crystal  space group  case  functional  remark  result
Ta5CdSe12  Cm, #8  middle pair  r²SCAN+D3(BJ)  -  N(E) within ~0.4 eV of EF 0.483 states/eV per atom
cuprous aluminum chloride  I-4, #82  Zn dopant on a Cu site, 20% Zn  DD-r²SCANH  -  calculated highest occupied to lowest unoccupied eigenvalue gap 3.378 eV; total spin magnetic moment of the cell 1 μB; maximum spin magnetic moment on a single atom 0.493 μB
Mg3MnO4(100)  I4/mmm, #139  10.6 Å film  PBEsol+DMFT  not the ground state  maximum dynamically screened moment of a d shell in the paramagnetic state 4.844 μB; maximum instantaneous local moment of a d shell 4.860 μB
Ti2Ni2Al  P4/mbm  Cu substituting for Ni, 1 in 12  r²SCAN+rVV10  -  N(E) within ~0.4 eV of EF 0.617 states/eV per atom
Fe5Rh(100)  C2/m, #12  17.2 Å film  DFT (PBEsol)  -  N(E) within ~0.2 eV of EF 0.993 states/eV per atom; spin polarization near the Fermi level -8.85 %; maximum spin magnetic moment on a single atom 2.957 μB
Ta3NbAu2  Fmm2  -  r2SCAN meta-GGA  -  N(E) within ~0.4 eV of EF 0.795 states/eV per atom; enthalpy of mixing ΔH_mix from the I4/mcm end members Nb2Au and Ta2Au -0.513 meV per atom
CoNiZnGe(110)  F-43m, #216  6.0 Å film  r2SCAN meta-GGA  -  calculated band gap 0.00 eV
Ta3NbC2N2  P3m1  -  r2SCAN meta-GGA  -  unit-cell parameter a 3.259 Å; unit-cell edge length c 11.77 Å
tribarium tungstate  C2/m, #12  Se dopant on an O site (3-fold site), 1 in 24  HISS  -  calculated widest gap in the density of states around EF 3.983 eV; calculated highest occupied to lowest unoccupied eigenvalue gap 3.983 eV
Co4Ni3  P63/m, #176  neutral vacancy on the Ni sublattice, 28-atom cell  SOGGA  doubtful  total spin magnetic moment of the cell 33.83 μB
MgHgS2(010)  Pmc21, #26  14.0 Å film  SevenNet-0+D3(BJ) (machine-learned potential)  -  surface energy 0.34 J/m2
PtNi5Al6  Pmmm, #47  neutral vacancy on the Ni sublattice (site 3 of 3), 24-atom cell  r2SCAN meta-GGA  -  mean radial displacement of the defect's first coordination shell (positive outward) -0.053 Å; max. displacement of host atoms 0.078 Å
CoCl3  P-31m  -  HSE06 hybrid DFT  -  calculated minimum direct band gap 3.381 eV
Mn2Fe4PdNi5  P2/m, #10  neutral antisite Mn on the Ni sublattice (next to 4 Fe, 4 Mn, 2 Ni and 2 Pd), 24-atom cell, from the pure elements  DFT (PBEsol)  doubtful  energy of formation -0.14 eV
ScHf4Rh5(110)  P4/mmm, #123  6.9 Å film  DFT-LDA  -  work function Φ 3.92 eV
L12 FePd3  -  Sb dopant on a Fe site, 25% Sb  HSE06 hybrid DFT  -  N(E) within ~0.4 eV of EF 0.361 states/eV per atom; spin polarization near the Fermi level -25.16 %; total spin magnetic moment of the cell 13.41 μB; maximum spin magnetic moment on a single atom 3.876 μB
ScAg8  I4/mmm, #139  -  HISS  -  calculated band gap 0.00 eV
PtPdSi2  P21/m, #11  -  PET-MAD-S 1.6 (machine-learned potential)  -  polycrystalline shear modulus in the Voigt-Reuss-Hill approximation 69.22 GPa; isotropic Young's modulus in the Voigt–Reuss–Hill (VRH) scheme 181.0 GPa; ν (Hill average) 0.307; isotropic aggregate VP 5.008 km/s; shear sound speed (polycrystalline) 2.641 km/s; Debye temperature from elastic constants 356.7 K
InAl3PAs3  P3m1  neutral H interstitial, 48-atom cell, from the pure elements  DFT-LDA  doubtful: it includes the strain energy of another functional's geometry  energy of formation 1.47 eV
Pb4SeTe2S  Cmmm, #65  -  HSE06 hybrid DFT  doubtful: it includes the strain energy of another functional's geometry  enthalpy of mixing ΔH_mix from the Cmmm end members Pb4SeTe3 and Pb4SeS3 52.66 meV per atom
W2MoVO8(010)  Cmm2, #35  6.8 Å film  r2SCAN meta-GGA  -  mean nearest-neighbour distance 1.894 Å; vertical distance between the film's topmost and bottommost nuclei 7.031 Å; shortest interatomic distance 1.783 Å
ZrGe2N4  Cc, #9  Sc dopant on a Zr site, 1 in 4  r2SCAN meta-GGA  -  total spin magnetic moment of the cell 1 μB; maximum spin magnetic moment on a single atom 0.542 μB
VWSi4  P4/mmm, #123  -  r²SCAN-L  -  N(E) within ~0.4 eV of EF 0.303 states/eV per atom
LiYbW2O8  P2/c, #13  Br dopant on an O site (site 1 of 4), 1 in 32  DFT (PBEsol)  -  unit-cell parameter a 4.970 Å; lattice constant b 6.048 Å; unit-cell edge length c 10.92 Å; average distance from the impurity site to the 4 nearest atoms 2.646 Å; relative change in mean atomic volume 4.437 %